[r2SCAN+rVV10] arsenic monosulfide [C2/m]: nearest neighbours (As–S) = 2.28 Å
[r2SCAN+rVV10] Ag2PdAuCl8 [P-1]: net moment = 0.08 μB/atom